compound  space group  case  functional  substitution energy E<sub>sub</sub> [eV]
WFeCo2  P4/mmm  Ti substituting for W, 1 in 8  PET-OMAD-S (machine-learned potential)  -0.9
Zn<sub>3</sub>NiZr<sub>2</sub>  P6<sub>3</sub>/mmc, No. 194  point defect Ta<sub>Zr</sub>, 1 in 12  r²SCAN  0.9